[r2SCAN+SOC] Ba4AgIn (space group P4/mmm), Cu substituting for Ag, 1 in 4 (remark: doubtful: it includes the strain energy of another functional's geometry): energy of substitution = 0.69 eV
[HSE06 hybrid DFT] AlAs (space group P4_2/mnm), silicon on the arsenic site (SiAs), 1 in 16 (remark: doubtful: it includes the strain energy of another functional's geometry): energy of substitution = 2.71 eV
[HSE06 hybrid DFT] NaBa3Ru2O9 (space group P-3m1), cesium on the barium site (CsBa) (site 1 of 2), 1 in 6: energy of substitution = 4.90 eV
[MACE-MPA-0 (machine-learned potential)] Zn3Ta2O8 (space group C2/c), bismuth on the zinc site (BiZn) (site 1 of 2), 1 in 6: energy of substitution = 2.18 eV
[r2SCAN+SOC] Ba2AgCu (space group Pmc2_1), lanthanum on the barium site (LaBa) (next to 4 Ag and 3 Cu), 1 in 16 (remark: doubtful: it includes the strain energy of another functional's geometry): energy of substitution = 0.21 eV
[r2SCAN+rVV10] W2MoAl (space group Ama2), Fe substituting for Mo, 1 in 8: energy of substitution = 1.49 eV
[r2SCAN meta-GGA] tetragonal zircon BiVO4 (space group I4_1/amd), sulfur on the oxygen site (S_O), 1 in 24: energy of substitution = 3.15 eV
[DFT (PBEsol)] PdNi3GeSi3 (space group R3), gold on the palladium site (AuPd), 1 in 4: energy of substitution = 2.01 eV
[HSE06 hybrid DFT] titanite-type CaGe2O5 (space group C2/c), selenium on the germanium site (SeGe) (6-fold site), 1 in 8 (remark: doubtful: it includes the strain energy of another functional's geometry): energy of substitution = 5.11 eV
[r2SCAN+D3(BJ)] SrCuO2 (space group Cmcm), zirconium on the copper site (ZrCu), 1 in 8 (remark: doubtful: it includes the strain energy of another functional's geometry): energy of substitution = -4.90 eV
[DFT (PBEsol)] CrMnFeGa (space group F-43m), cadmium on the manganese site (CdMn), 1 in 8: energy of substitution = 2.36 eV
[WC] Sr2Pt3AgAl4 (space group P-4m2), calcium on the strontium site (CaSr), 1 in 8 (remark: doubtful: it includes the strain energy of another functional's geometry): energy of substitution = 0.00 eV
[r2SCAN meta-GGA] La3AlN (space group R-3m), oxygen on the nitrogen site (ON), 1 in 7: energy of substitution = -3.08 eV
[PET-OMat-S (machine-learned potential)] scrutinyite (PbO2), germanium on the lead site (GePb), 1 in 8: energy of substitution = -1.64 eV
[MACE-MPA-0+D3(BJ) (machine-learned potential)] SrPbHf2O6 (space group Amm2), selenium on the oxygen site (SeO) (site 4 of 4), 1 in 18: energy of substitution = 4.51 eV
[PET-OMat-S (machine-learned potential)] KHBr2 (space group I4/mcm), sulfur on the bromine site (SBr), 1 in 16: energy of substitution = 1.71 eV
[HSE06 hybrid DFT] CdZn2S3 (space group Imm2), indium on the cadmium site (InCd), 1 in 5: energy of substitution = 1.61 eV
[HSE06 hybrid DFT] Sc4Si3 (space group I-43d), germanium on the silicon site (GeSi), 1 in 12: energy of substitution = -0.30 eV
[r2SCAN meta-GGA] Nb2O5 (space group P-1), germanium on the niobium site (GeNb), 1 in 8: energy of substitution = 6.37 eV
[r2SCAN+D3(BJ)-ATM] SrCa3Rh (space group R-3m), cadmium on the calcium site (CdCa), 1 in 21 (remark: doubtful: it includes the strain energy of another functional's geometry): energy of substitution = 0.16 eV
[DFT (PBEsol)] Rb2PdSe2 (space group Immm), cesium on the rubidium site (CsRb), 1 in 16: energy of substitution = -0.03 eV
[PET-OMat-S (machine-learned potential)] Pd3ZnIn2 (space group P4/mmm), copper on the palladium site (CuPd) (next to 4 In, 6 Pd and 4 Zn), 1 in 12: energy of substitution = 1.04 eV
[r2SCAN meta-GGA] TiSiC2 (space group R3m), hafnium on the titanium site (HfTi) (site 2 of 2), 1 in 8: energy of substitution = 0.14 eV
[HSE06 hybrid DFT] Ta4TiC5 (space group R-3m), V substituting for Ta (site 2 of 2), 1 in 16: energy of substitution = 0.59 eV
[rev-vdW-DF2] Fr2NaAsBr6 (space group Fm-3m), phosphorus on the arsenic site (PAs), 1 in 4 (remark: doubtful: it includes the strain energy of another functional's geometry): energy of substitution = 0.81 eV
[DFT (PBEsol)] inverse spinel Mg2TiO4 (space group Imma), phosphorus on the oxygen site (PO) (next to 3 Mg and 1 Ti), 1 in 16: energy of substitution = 7.56 eV
[PET-OMat-S (machine-learned potential)] Ta3B2 (space group P4/mbm), cadmium on the tantalum site (CdTa) (6-fold site), 1 in 24: energy of substitution = 4.40 eV
[HSE06 hybrid DFT] In4Ga3As3Sb4 (space group P1), cadmium on the indium site (CdIn) (site 1 of 4), 1 in 8 (remark: doubtful: it includes the strain energy of another functional's geometry): energy of substitution = 0.69 eV
[OFR2] NbIr2Rh (space group P4/mmm), molybdenum on the niobium site (MoNb), 1 in 8 (remark: doubtful: it includes the strain energy of another functional's geometry): energy of substitution = 1.38 eV
[SCAN+rVV10] ZrGe2Si3N8 (space group Imm2), O substituting for N (next to 1 Ge and 3 Si), 1 in 16 (remark: doubtful: it includes the strain energy of another functional's geometry): energy of substitution = -0.94 eV
[MACE-MPA-0 (machine-learned potential)] TiMo2 (space group I4/mmm), hafnium on the titanium site (HfTi), 1 in 9: energy of substitution = 0.15 eV
[HSE06 hybrid DFT] MgAg2SnS4 (space group P-42m), cadmium on the silver site (CdAg), 1 in 8: energy of substitution = 0.04 eV